Simulation summary

formula	case	method	remark	segregation energy from the film's middle (negative if favorable) [eV per Ti]
vacuum-separated ZrO2 (001) slab containing 6 cation layers and constructed from the monoclinic structure (space group P21/c)	1 Ti_Zr in a bare 2×1 cell of 54 Å², dopants in the first subsurface cation layer	PBEsol on r2SCAN+rVV10 geometries	the same calculation in r2SCAN+rVV10 missed its lab check	-0.177
a free-standing (010) film of 6 cation layers cut from polar orthorhombic (Pca21) HfO2	polar axis c, 2×1 cell, bare, doped with 1 Ti for Hf per 53 Å² cell, dopants in the second cation layer at the face with the higher vacuum level before doping	one-shot HSE06 on r2SCAN+rVV10 orbitals and geometries	the same calculation in r2SCAN+rVV10 missed its lab check	-0.400